{"compound": "Cd5Hg3O8", "space_group": "No. 1", "method": "HSE06+D3(BJ)", "remark": "doubtful: it includes the strain energy of another functional's geometry", "enthalpy of mixing ΔH_mix from the Pnma end members HgO and CdO [meV per atom]": 21.98}